Task: estimate the DFT-PBE result for tetragonal La₂Co₂Al (space group No. 127).
Answer: magnetic moment 0.05 μ_B/atom